r2SCAN run on Ti₂CN (R3̄m, rhombohedral) finished: root-mean-square band velocity at EF = 6.57 10⁵ m/s, plasma energy along the a direction = 6.25 eV, plasma frequency along the b axis = 6.25 eV, Drude plasma frequency for E ∥ c = 6.10 eV
r2SCAN run on Y₂Ge₃ (Immm, orthorhombic) finished: root-mean-square band velocity at EF = 6.22 10⁵ m/s, plasma energy along the a direction = 3.14 eV, plasma frequency along the b axis = 4.87 eV, Drude plasma frequency for E ∥ c = 3.13 eV
r2SCAN run on ScNiCu (Cmcm, orthorhombic) finished: root-mean-square band velocity at EF = 3.81 10⁵ m/s, plasma energy along the a direction = 4.43 eV, plasma frequency along the b axis = 3.71 eV, Drude plasma frequency for E ∥ c = 4.45 eV
r2SCAN run on ordered Hf₀.₇₅Zr₀.₂₅N (Pm3̄m, cubic) finished: root-mean-square band velocity at EF = 10.94 10⁵ m/s, plasma energy along the a direction = 9.03 eV, plasma frequency along the b axis = 9.03 eV, Drude plasma frequency for E ∥ c = 9.03 eV
r2SCAN run on Ca₄GaSn₃ (Pmm2, orthorhombic) finished: root-mean-square band velocity at EF = 5.14 10⁵ m/s, plasma energy along the a direction = 1.96 eV, plasma frequency along the b axis = 3.47 eV, Drude plasma frequency for E ∥ c = 0.98 eV
r2SCAN run on Zr₂B (R3̄m, rhombohedral) finished: root-mean-square band velocity at EF = 4.09 10⁵ m/s, plasma energy along the a direction = 4.15 eV, plasma frequency along the b axis = 4.15 eV, Drude plasma frequency for E ∥ c = 2.46 eV
r2SCAN run on A15 Mo₃Ir finished: root-mean-square band velocity at EF = 3.27 10⁵ m/s, plasma energy along the a direction = 4.46 eV, plasma frequency along the b axis = 4.46 eV, Drude plasma frequency for E ∥ c = 4.46 eV
r2SCAN run on TaAl (Cmmm, orthorhombic) finished: root-mean-square band velocity at EF = 7.16 10⁵ m/s, plasma energy along the a direction = 4.42 eV, plasma frequency along the b axis = 5.02 eV, Drude plasma frequency for E ∥ c = 6.16 eV
r2SCAN run on D022 TiAl₃ finished: root-mean-square band velocity at EF = 5.46 10⁵ m/s, plasma energy along the a direction = 4.54 eV, plasma frequency along the b axis = 4.54 eV, Drude plasma frequency for E ∥ c = 4.14 eV
r2SCAN run on MgPd₃Sn (C2/c, monoclinic) finished: root-mean-square band velocity at EF = 8.75 10⁵ m/s, plasma energy along the a direction = 6.46 eV, plasma frequency along the b axis = 4.70 eV, Drude plasma frequency for E ∥ c = 7.00 eV
r2SCAN run on Ti₃AlC (Pm3̄m, cubic) finished: root-mean-square band velocity at EF = 3.27 10⁵ m/s, plasma energy along the a direction = 3.14 eV, plasma frequency along the b axis = 3.14 eV, Drude plasma frequency for E ∥ c = 3.14 eV
r2SCAN run on Y₃Te₂ (R3̄m, rhombohedral) finished: root-mean-square band velocity at EF = 2.80 10⁵ m/s, plasma energy along the a direction = 1.98 eV, plasma frequency along the b axis = 1.98 eV, Drude plasma frequency for E ∥ c = 1.77 eV
r2SCAN run on KBaTa₂O₆ (Fm3̄m, cubic) finished: root-mean-square band velocity at EF = 6.71 10⁵ m/s, plasma energy along the a direction = 3.97 eV, plasma frequency along the b axis = 3.97 eV, Drude plasma frequency for E ∥ c = 3.97 eV
r2SCAN run on Mo₃B (Cmcm, orthorhombic) finished: root-mean-square band velocity at EF = 3.89 10⁵ m/s, plasma energy along the a direction = 3.84 eV, plasma frequency along the b axis = 4.19 eV, Drude plasma frequency for E ∥ c = 4.87 eV
r2SCAN run on YZrSn (P4/nmm, tetragonal) finished: root-mean-square band velocity at EF = 3.41 10⁵ m/s, plasma energy along the a direction = 3.06 eV, plasma frequency along the b axis = 3.06 eV, Drude plasma frequency for E ∥ c = 1.42 eV
r2SCAN run on PbTaSe₂ (P6̄m2, hexagonal) finished: root-mean-square band velocity at EF = 6.31 10⁵ m/s, plasma energy along the a direction = 4.67 eV, plasma frequency along the b axis = 4.67 eV, Drude plasma frequency for E ∥ c = 2.33 eV